Simulation summary

Within r²SCAN+rVV10, Ir2Ti2Y [I4/mmm] is found to have an energy of formation of -0.88 eV/atom.
Within hybrid DFT (HSE06), InGeP [P3m1] (fixed AlGeP cell) is found to have a calculated smallest direct gap of 1.402 eV and a median energy of the optical transitions of 5.099 eV.